First-principles data

- TiO in P-62m: DFT (r2SCAN) (remark: doubtful: it includes the strain energy of another functional's geometry) heat of formation -2.81 eV per atom [experimental value: TiO (α): formation enthalpy = -124.1 kcal/mol]
- Nb3Mo3C5N in P31m: DFT-PBEsol heat of formation -0.26 eV per atom
- TiSnSe in P3m1: DFT-PBEsol heat of formation -0.61 eV per atom
- Sn3S4Se2 in Cm: PET-OMAD-S+D3(BJ) (machine-learned potential) heat of formation -0.51 eV per atom
- CsRb3PbCl6 in R-3c: DFT-PBE heat of formation -1.78 eV per atom
- β-Ga2O3: DFT-PBEsol heat of formation -1.93 eV per atom [experimental value: formation enthalpy = -1089.1 kJ/mol (β, monoclinic)]
- wurtzite AlN in P63mc: DFT (LDA) (remark: doubtful: it includes the strain energy of another functional's geometry) heat of formation -1.78 eV per atom [experimental value: formation enthalpy = -318.6 kJ/mol (hexagonal)]
- Ge3Hf2SiN8 in C2: LAK (remark: doubtful: it includes the strain energy of another functional's geometry) heat of formation -0.75 eV per atom